Simulation summary

Calculations on C₈H₂₀Cl₄Se₂Sn (space group P2₁/c) with HSE06+D3(BJ) yield an electron band mass of 1.70 mₑ. With r²SCAN, we obtain for MgCd₄Zn₂Te₇ (space group Imm2) (uniaxial strain ∥ [100]: -1%) an electron band mass of 0.11 mₑ. Calculations on Ca₂PbCl₆ (space group P3̄1m) with PBEsol+D3(BJ) yield an electron band mass of 2.32 mₑ. Calculations on Y₃In₂N₅ (space group Immm) with GGA-PBEsol yield an electron band mass of 0.14 mₑ. Calculations on BaSrSnO₄ (space group Cmcm) with r²SCAN yield an electron band mass of 0.38 mₑ. Calculations on K₃AlP₂ (space group C2/c) with HSE yield an electron band mass of 0.33 mₑ. Calculations on bismuth tungstate (space group Aea2) (-4.5% isotropic strain within the (001) plane) with GGA-PBEsol (remark: doubtful) yield an electron band mass of 1.56 mₑ. Calculations on CsRb₂Ag₃As₂ (space group R3̄m) ((0001) in-plane biaxial strain of -4.5%, no out-of-plane cell relaxation) with TASK yield an electron band mass of 0.30 mₑ. With r2SCAN+rVV10, we obtain for Pb₃Sb₂O₈ (space group C2/m) ((001) in-plane biaxial strain of +3%, no out-of-plane cell relaxation) an electron band mass of 0.41 mₑ. With MGGAC, we obtain for silver cyanide (space group P6mm) an electron band mass of 0.45 mₑ. With GGA-PBEsol, we obtain for RbCrS2O8 (space group P-3) (remark: doubtful) an electron band mass of 6.37 mₑ. With GGA-PBEsol, we obtain for Ge₂SnTiO₆ (space group Fm3̄m) an electron band mass of 0.29 mₑ. Calculations on CsCl-type calcium selenide with GLLB-SC yield an electron band mass of 0.47 mₑ. With r²SCAN, we obtain for CdMnTe₂ (space group Cm) (-2% isotropic strain within the (001) plane) an electron band mass of 0.91 mₑ. Calculations on SrCuSF (space group P4/nmm) (uniaxial strain ∥ [001]: -3.6%) with r²SCAN yield an electron band mass of 0.36 mₑ. Calculations on CuCdAlTe₃ (space group Cm) with HSE yield an electron band mass of 0.13 mₑ.